Task: estimate the HSE06 (partly with r2SCAN force constants) + T-matrix and Boltzmann transport result for a Li_C center in 4H-silicon carbide (4H crystal, defect of charge +1, Li shifted off the k-type C site as in a vacancy-interstitial complex, carrier-phonon scattering omitted, orientation-averaged) (remark: the same calculation in r2SCAN missed its lab check on dopants that give free carriers; the defect's scattering is probably a little low; from a small supercell, whose images affect the defect strongly).
Answer: threshold defect concentration (lowering the lattice thermal conductivity at 300 K by 10%) 1.9e+18 cm⁻³ and threshold defect concentration (lowering the lattice thermal conductivity at 300 K by 50%) 3.1e+19 cm⁻³

Task: estimate the HSE06 (partly with r2SCAN force constants) + T-matrix and Boltzmann transport result for a Fe_Al center in zinc-blende aluminium phosphide (F-43m, No. 216) (neutral charge state, spin magnetic moment 5 μB) (remark: the same calculation in r2SCAN missed its lab check; leaves out scattering by the defect's spin or reorientation).
Answer: threshold defect concentration (lowering the lattice thermal conductivity at 300 K by 10%) 1.2e+19 cm⁻³ and threshold defect concentration (lowering the lattice thermal conductivity at 300 K by 50%) 1.8e+20 cm⁻³

Q: What does r2SCAN + T-matrix and Boltzmann transport give for a Mn_Sn center in rutile stannic oxide (charge state 0, 3 unpaired spins, isotropic average) (remark: this method missed its lab check; leaves out scattering by the defect's spin or reorientation)?
A: The threshold defect concentration (lowering the lattice thermal conductivity at 300 K by 10%) is 6.9e+19 cm⁻³.

Task: estimate the r2SCAN + T-matrix and Boltzmann transport result for S on O's site in alpha-Al2O3 (R-3c) (charge +4, S relaxed off the site, like an interstitial beside a vacancy, no free-carrier scattering, averaged over directions) (remark: this method missed its lab check on dopants that give free carriers; the defect's scattering is probably a little low).
Answer: threshold defect concentration (lowering the lattice thermal conductivity at 300 K by 10%) 1.3e+19 cm⁻³ and threshold defect concentration (lowering the lattice thermal conductivity at 300 K by 50%) 1.9e+20 cm⁻³